Simulation summary

* calcium arsenide (CaAs) in P63/mmc: r2SCAN+rVV10 CIELAB lightness 67, CIELAB a* 9, CIE b* -6, chroma (C*_ab) 10